Calculated properties

compound; method; remark; result
the reaction MoOI4* → MoI4* + O* on Mo(321); r2SCAN+rVV10//rev-vdW-DF2; "the same calculation in rev-vdW-DF2 missed its lab check; only an estimate, as no saddle converged; further bonds break past the saddle"; "activation barrier relative to the adsorbed reactant 0.13 eV; apparent activation barrier, referenced to the gas-phase reactant -9.18 eV"
CH3N(C)CH(a) → CH3NC(a) + CH(a) on the ruthenium (0001) surface; RPBE//rev-vdW-DF2; -; activation barrier relative to the adsorbed reactant 0.44 eV